DFT-HSE06 gives a complex of cadmium on the gallium site and calcium on the gallium site in hexagonal GaN (in its lowest form at each charge) (remark: the spin is unsure; a charge isn't stable at this strain; not checked against measurements) a formation enthalpy change of the defect in charge state +1 with +2% equibiaxial strain in the (001) plane, Fermi energy at the valence-band edge of -801 meV.